Na2AgF6 (P42/mnm); r²SCAN (remark: the magnetic order is undecided); net magnetization: 0.11 Bohr magnetons per atom
TlSO2Br (Pmmn); r2SCAN+rVV10; net magnetization: 0.00 Bohr magnetons per atom